Ra2PdO3 [Immm], (001) surface, 13.5 Å film; HSE (remark: doubtful: this k-mesh is coarse for a metal); E<sub>vac</sub> − E<sub>VBM</sub> 2.94 eV